Calculated properties

Compound & Symmetry & Functional & Hole effective mass at 17 degrees from the direction perpendicular to the bc plane [m0] & Hole effective mass along b [m0] & m_h* (17° from c) [m0] \\
\hline
C14H9BrN2 & P21 & r²SCAN+rVV10 & 1.7 & 3.3 & 20 \\